First-principles data

Nb<sub>2</sub>Ti<sub>3</sub> (I4/mmm, No. 139), (0 0 1) face, film 14.5 angstroms in thickness
functional: PBEsol
γ<sub>surf</sub>: 1.79 J/m^2